* Sn3Au4Ba2Sb in C222: SG4 electronic density of states near the Fermi level (within about 0.4 eV) 0.450 states/eV per atom
* Pt2Ca3Ge3 in P21/m, neutral platinum self-interstitial, simulation box of 32 atoms: r²SCAN electronic density of states near the Fermi level (within about 0.4 eV) 0.450 states/eV per atom
* (1 0 0) Al2In3Sb5 surface in Imm2, 4.5 Å thick: HSE06 ionisation energy 5.32 eV
* Al4Pt3IrY2 in P-4m2, tantalum-for-yttrium substitution, 1/8 substitution: r²SCAN electronic density of states near the Fermi level (within about 0.4 eV) 0.509 states/eV per atom